First-principles data

Crystal, Space group, Case, Functional, Remark, Result
Ni6HfSi6, P6/mmm, "(10-11) surface, 3.7 Å thick film", SOGGA, doubtful: it includes the strain energy of another functional's geometry, surface energy 2.18 J/m2
Cr3Si4, I4/mmm, "(110) surface, 10.7 Å thick film", r2SCAN, -, work function 4.44 eV
MgHgTe2, R3m, "(11-20) surface, 4.6 Å thick film", PET-OMAD-S (machine-learned potential), -, surface energy 0.22 J/m2
Mg2YCu2Ge2, R-3m, "Sn substituting for Ge, 1 in 8", LDA, doubtful: it includes the strain energy of another functional's geometry, substitution energy 0.53 eV
MgTi4InN2, P-6m2, -, r2SCAN, -, density of states within about 0.4 eV of the Fermi level 0.536 states/eV per atom
AlCuPtZr, F-43m, "(110) surface, 6.7 Å thick film", r2SCAN, -, surface energy 1.68 J/m2
Ti2Gd2O7, Fd-3m, "barium dopant on a gadolinium site, 1 of 8 replaced", PBEsol, -, net spin moment of the cell 48 μB; largest spin moment on one atom 6.820 μB
HgTeCl, P-1, "free-standing 2D crystal, 3-layer", r2SCAN+D3(BJ), -, electron affinity 4.44 eV
Ba4As, I4/m, "potassium dopant on a barium site, 1 of 20 replaced", PBEsol, -, lattice constant a 10.76 Å; lattice constant c 4.139 Å; mean distance from the doped site to its 4 nearest neighbours 3.730 Å; change in volume per atom 0.570 %
Al6GaN3P4, R3m, "neutral aluminum vacancy (site 5 of 6), calculated in a cell of 42 atoms", r2SCAN, -, mean outward shift of the defect site's first shell of neighbours -0.310 Å; largest shift of a host atom 0.338 Å
Sr2B4SnPbS12, P-1, -, HSE06, doubtful: it includes the strain energy of another functional's geometry, energy of mixing from SrB2PbS6 and SrB2SnS6 in the R-3 structure -1.125 meV/atom
La2Ni3Si2, C2/m, "(100) surface, 9.5 Å film", HISS+SOC, -, density of states within about 0.2 eV of the Fermi level 0.476 states/eV per atom
Ta3CaBa4O12, Im-3m, "carbon dopant on an oxygen site (next to 1 Ta), x_C = 8.33%", r2SCAN, -, density of states within about 0.4 eV of the Fermi level 0.294 states/eV per atom
ZrNb2Te6, C2/m, -, rVV10, -, lowest optical phonon at the zone centre (negative if imaginary) 49.55 cm⁻¹
SnPd7P2Te2, I4/mmm, "antimony dopant on a tellurium site, 1 of 4 replaced", PBEsol, -, substitution energy 0.16 eV
NiRh4Ca2B4, Fmmm, "copper dopant on a rhodium site (site 1 of 2), 1 of 12 replaced", SOGGA, -, density of states within about 0.4 eV of the Fermi level 0.227 states/eV per atom
Sn5Ge7, P3, "indium dopant on a tin site (next to 1 Ge and 3 Sn), 1 of 15 replaced", optB88-vdW, -, density of states within about 0.4 eV of the Fermi level 0.147 states/eV per atom
RuPN, Pmn2_1, -, OFR2, -, volume 11.4 Å³/atom
PtZrSe2Te2, P-3m1, "neutral hydrogen at an interstitial site, calculated in a cell of 24 atoms", r2SCAN+D3(BJ), -, density of states within about 0.4 eV of the Fermi level 0.208 states/eV per atom
ZnY6Se5, C2/m, "(010) surface, 12.1 Å thick film", r2SCAN+SOC, -, density of states within about 0.2 eV of the Fermi level 0.433 states/eV per atom
MoKPO5Cl, P4/nmm, -, r2SCAN, -, volume 17.0 Å³/atom
Pd2GeO6, -, "fluorine dopant on an oxygen site (next to 2 Ge and 1 Pd) in a sheet, 1 of 30 replaced", r2SCAN, -, electron affinity 6.38 eV
AuKS3, C2/c, "(001) surface, 10.3 Å thick film", PET-OMat-S (machine-learned potential), -, surface energy 0.04 J/m2
InPd4Pt2, C2/m, -, PBEsol, -, elastic Debye temperature 281.9 K